Simulation summary

According to PBE+D3(BJ), B1 AlN (remark: doubtful: it includes the strain energy of another functional's geometry) has a relative energy vs. the wurtzite polymorph of 107.1 meV/atom.
According to MACE-MPA-0 (machine-learned potential), zinc-blende GaN [F-43m] has a relative energy vs. the wurtzite polymorph of 12.98 meV/atom.
At the PBE+D3 level, rock-salt CdS [Fm-3m] shows a relative energy vs. the wurtzite polymorph of 82.15 meV/atom.